Simulation summary

DFT (PBEsol) predicts that a Cs2ThCl6(111) slab (Fm-3m, #225) (12.3-Å-thick slab) has a valence band maximum below the vacuum level of 7.10 eV.